We ran rMS-RPBEl on MgIn2Ru3Ir3Sn3 (Imm2) and found that its calculated electronic band gap is 0.00 eV.
We ran DFT-LDA on ordered Cd0.5Zn0.5O (Pmc2_1) and found that its V/N is 13.4 Å3/atom.